Computed values

GGA-PBE predicts that PdNi3GeSi (space group P21/m, monoclinic) has a volume per atom of 12.4 Å3/atom.